DFT results

1. tetragonal ZnMgCa [P4/nmm, No. 129]: r2SCAN electric field gradient Vzz at Ca 0.51 ×10²¹ V/m², Ca-site field-gradient asymmetry parameter 0.00, abs(CQ) for Ca 0.504 MHz, highest NQR transition frequency for Ca 0.108 MHz, electric field gradient Vzz at Mg -0.14 ×10²¹ V/m², Mg-site field-gradient asymmetry parameter 0.00
2. orthorhombic AlCuPt [Fdd2, No. 43]: r2SCAN electric field gradient Vzz at Cu -3.81 ×10²¹ V/m², Cu-site field-gradient asymmetry parameter 0.98, abs(CQ) for Cu 20.3 MHz, highest NQR transition frequency for Cu 11.7 MHz, electric field gradient Vzz at Al 1.28 ×10²¹ V/m², Al-site field-gradient asymmetry parameter 0.91
3. RaGdCuS3 [Cmcm]: r2SCAN electric field gradient Vzz at Ra -9.05 ×10²¹ V/m², Ra-site field-gradient asymmetry parameter 0.77, electric field gradient Vzz at Gd 4.34 ×10²¹ V/m², Gd-site field-gradient asymmetry parameter 0.29, abs(CQ) for Gd 133 MHz, highest NQR transition frequency for Gd 67.5 MHz
4. triclinic C24H40FeN2O4 [P-1, No. 2]: r2SCAN+rVV10 electric field gradient Vzz at N 3.11 ×10²¹ V/m², N-site field-gradient asymmetry parameter 0.25, abs(CQ) for N 1.54 MHz, highest NQR transition frequency for N 1.25 MHz, electric field gradient Vzz at Fe 11.2 ×10²¹ V/m², Fe-site field-gradient asymmetry parameter 0.24